Task: estimate the r2SCAN+SOC result for the (11-20) surface of ordered Ga0.6Al0.4P0.8Sb0.2 in No. 160 (7.9 Å thick film) (remark: doubtful: it includes the strain energy of another functional's geometry).
Answer: surface energy γ 0.7 J/m^2

Task: estimate the hybrid DFT (HSE06) result for Ti_Pt^0 in Ti2PtNiAl2 in No. 187 (supercell of 36 atoms).
Answer: average DOS within approximately ±0.4 eV of the Fermi level 0.516 states/eV per atom

Task: estimate the LDA+U result for InCrGaF6 in No. 5.
Answer: maximum spin magnetic moment on a single atom 3.747 Bohr magnetons

Q: What does DFT-PBEsol give for In_Zn in ZnSiO3 in No. 160 (1 out of 7) (remark: doubtful)?
A: The substitutional energy is 1.0 eV.

Task: estimate the DFT-PBEsol result for In substituting for Ga (site 1 of 5) in Ga5Al3P3As5 in P3m1 (1 in 15).
Answer: calculated largest gap near EF 0.881 eV and calculated E_LUMO − E_HOMO 0.881 eV

Q: What does DFT (r2SCAN) give for CuPd7Ag10 in No. 2 (near configuration)?
A: The shortest Cu–Cu distance is 2.851 Å.

Task: estimate the DFT (r2SCAN) result for V_S^0 in ordered MoS0.5SeTe0.5 in No. 187 (supercell size: 36 atoms, reference: pure elements) (remark: doubtful: it includes the strain energy of another functional's geometry).
Answer: formation energy E_f 3.4 eV

Task: estimate the DFT-PBEsol result for Mg5Y in No. 155.
Answer: average DOS within approximately ±0.2 eV of the Fermi level 0.669 states/eV per atom

Q: What does WC give for Cd_In (site 1 of 2) in CsLaIn2I6 in No. 146 (25% Cd doping)?
A: The M_tot per cell is 1 Bohr magnetons and the maximum spin magnetic moment on a single atom is 0.356 Bohr magnetons.

Q: What does N12 give for V2WSi2 in No. 127 (remark: doubtful: it includes the strain energy of another functional's geometry)?
A: The formation enthalpy is -0.6 eV per atom.

Task: estimate the vdW-DF-cx result for YZrMo4 in No. 216.
Answer: average DOS within approximately ±0.4 eV of the Fermi level 0.908 states/eV per atom

Task: estimate the DFT-PBEsol result for ordered Sr0.5Ca0.5IrIn4 in No. 25.
Answer: formation enthalpy -0.4 eV per atom

Q: What does DFT (r2SCAN) give for Sn_Al in L21 TaCo2Al (1 out of 8)?
A: The average DOS within approximately ±0.4 eV of the Fermi level is 0.182 states/eV per atom, the spin polarization around the Fermi energy is 98.11 %, the M_tot per cell is 17 Bohr magnetons and the maximum spin magnetic moment on a single atom is 1.218 Bohr magnetons.

Task: estimate the DFT (r2SCAN) result for ordered AlP0.5As0.25Sb0.25 in No. 156.
Answer: harmonic mean of the directional hole effective masses 0.292 mₑ

Q: What does DFT-PBEsol give for the (11-20) surface of MgLaAu2Zn2 in P-3m1 (6.7 Å film)?
A: The average DOS within approximately ±0.2 eV of the Fermi level is 0.660 states/eV per atom.

Task: estimate the r2SCAN+D3(BJ)-ATM result for the (11-20) surface of BaMoF6 in No. 166 (3.7 Å thick film).
Answer: ionization potential 5.5 eV